DFT results

| Crystal | System | Functional | Force pulling the O back (at 70.88 fs) [eV/Å] | Force pulling the O back (at 85.28 fs) [eV/Å] |
|---|---|---|---|---|
| fluorinated monoclinic HfO2(-111) surface with 18.3 F atoms per nm² | recoil ejection of O from the surface, PKA: O, 3 O-Hf bonds to the surface, depth 1.84 Å below the highest atom, recoil energy 14.48 eV at polar angle 50° from the outward normal, random unblocked azimuth, 1.31 nm² cell, 0 K, single MD trajectory | r²SCAN molecular dynamics | 0.03 | 0.03 |